First-principles data

1. stibnite (Sb2S3), silicon interstitial defect: hybrid DFT (HSE06) closest silicon–sulfur distance, charge state +4 2.08 Å, closest silicon–sulfur distance, charge state +2 2.10 Å, closest silicon–sulfur distance, charge state 0 2.11 Å